- CsGeBr3 (space group Amm2): r²SCAN+rVV10 with independent particles and r²SCAN+rVV10's gap, where absorption reaches 1 per μm optical absorption edge taken at α = 1 μm⁻¹ 1.10 eV
- La2CN3Br (space group Cmmm): r2SCAN total magnetic moment per atom 0.00 μB per atom